crystal	symmetry	case	method	heat of formation [eV/atom]	measured
In2SnTe	I-42d	-	r2SCAN+rVV10	-0.20	-
Zn4SeS3	R3m	-	DFT (r2SCAN)	-0.94	-
chalcopyrite CdSiAs2	I-42d	-	HSE06+D3	-0.15	formation enthalpy = -74.5 kJ/mol, or -0.193 eV/atom
Sc2Mg	Cmcm	-	DFT (r2SCAN)	-0.02	-
MgGa2SnN4	I-42m	-	DFT (r2SCAN)	-0.53	-
Sr3As2O8	R-3m	-	r2SCAN+rVV10	-2.58	formation enthalpy = -3317.1 kJ/mol (298 K)
1T-NbTe2	P-3m1	-	r2SCAN+rVV10	-0.51	-
willemite (Zn2SiO4)	-	spin-unpolarized	DFT (r2SCAN)	-2.26	Zn2SiO4 (willemite, R-3): formation enthalpy = -2.345 eV/atom (298 K)
Ga3Ba4Si	Pmm2	-	DFT (r2SCAN)	-0.47	-
InGeSe3	R-3	-	r2SCAN+rVV10	-0.52	-
Ba2ZnP2O8	C2/m	-	DFT (r2SCAN)	-2.79	-
VCeO3	Pnma	-	DFT (r2SCAN)	-3.25	-
Ti3O2	R-3c	-	DFT (r2SCAN)	-2.26	-
AlZn2AgTe4	I-42m	-	DFT (r2SCAN)	-0.50	-
In2Pd	Fm-3m	-	DFT (r2SCAN)	-0.48	-
Pt2Ni5	C2/m	-	DFT (r2SCAN)	-0.08	-
YZr3N4	Pm-3m	-	DFT (r2SCAN)	-1.91	-
CaBa2P2	Ibam	-	r2SCAN+rVV10	-1.28	-
NaYO2	C2/c	-	DFT (r2SCAN)	-3.05	-
Ti3Se	Cmcm	-	DFT (r2SCAN)	-0.70	-
BaCaBiF7	P21/c	-	r2SCAN+rVV10	-3.59	-
Ni2YSi2	I4/mmm	-	DFT (r2SCAN)	-0.87	-
Fe2MnB4	Immm	spin-unpolarized	r2SCAN+rVV10	-0.12	-
CrMnB3	Cmcm	-	DFT (PBEsol)	-0.47	-